At the harmonic transition-state theory on rev-vdW-DF2 level, Ru(10-11): cyclo[CH2CH2CH2CH2CH]* → cyclo[CH2CH2CH2CHCH]* + H* (remark: this method missed its lab check on barriers) shows a log10(k_f/s⁻¹) at 200 °C of 12.8, a log10(k_f/s⁻¹) at 300 °C of 12.9, a log10(k_f/s⁻¹) at 400 °C of 12.9 and a 300 °C reverse rate constant per site at unit coverages, log10(k/s⁻¹) of 6.6.
At the harmonic transition-state theory on optB88-vdW//rev-vdW-DF2 level, SiHOC(CH3)(CHC(CH3)(O))* → acac* + SiH* on Mo(321) (acac: acetylacetonate) (remark: the same calculation in rev-vdW-DF2 missed its lab check on barriers; no saddle, as the path falls straight to the products) shows a log10(k_f/s⁻¹) at 200 °C of 13.0, a log10(k_f/s⁻¹) at 300 °C of 13.1, a log10(k_f/s⁻¹) at 400 °C of 13.1 and a 300 °C reverse rate constant per site at unit coverages, log10(k/s⁻¹) of 7.3.
According to harmonic transition-state theory on r²SCAN+rVV10//rev-vdW-DF2, the reaction CH3CH2C(C)(O)CHCHC* → CH3CH2C(O)CHCHC* + C* on Rh(211) (remark: the same calculation in rev-vdW-DF2 missed its lab check on barriers; the slab's lower magnetic state isn't used) has a log10(k_f/s⁻¹) at 200 °C of 4.5, a log10(k_f/s⁻¹) at 300 °C of 6.0, a log10(k_f/s⁻¹) at 400 °C of 7.1 and a 300 °C reverse rate constant per site at unit coverages, log10(k/s⁻¹) of -0.1.
At the harmonic transition-state theory on rev-vdW-DF2 level, the reaction IrO(hfac)* → IrO* + hfac* on Ir(111) (hfac: hexafluoroacetylacetonate) (remark: this method missed its lab check on barriers) shows a log10(k_f/s⁻¹) at 200 °C of 8.9, a log10(k_f/s⁻¹) at 300 °C of 9.8, a log10(k_f/s⁻¹) at 400 °C of 10.5 and a 300 °C reverse rate constant per site at unit coverages, log10(k/s⁻¹) of 4.0.